Computed values

Formula; Case; Theory; Remark; Hf 4f7/2 core-level binding energy (CLBE, from the surface's pre-adsorption vacuum level, aligned to one measured peak) [eV]
amorphous HfO2 with a surface OH density of 6.7 nm⁻²; "Hf atom (in C7H12HfNO; bonded to N, O and 5 C, and to 2 O of the surface) of the adsorbed product of the step O-Hf(C5H5)(NMe2)2* + H2O → O-Hf(C5H5)(NMe2)(OH)* + HNMe2 (earlier: HfCp(NMe2)3 binds at O-H and loses NMe2 as HNMe2), coverage 0.84 per nm²"; PBEsol ΔSCF on r2SCAN+rVV10 geometries; "its lab check passed, but had no case like this; one small patch, and a learned potential made the glass; its calibration, in a metal, may not carry over; the product may have lower forms; less sure for a transition metal in a compound"; 20.08